Computed values

r2SCAN+rVV10 run on Sc2CoAgSn2 in Pmc21, (001) surface finished: surface energy = 1.47 J/m²
r2SCAN+rVV10 run on dihafnium sulfide (Hf2S) in P63/mmc finished: magnetic moment = 0.00 μB per atom
r2SCAN meta-GGA run on LaMoO4 in P21/c finished: magnetic moment = 0.00 μB per atom
r2SCAN meta-GGA run on Ba6Sc2Ga4O15 in Cc finished: static dielectric constant = 24.4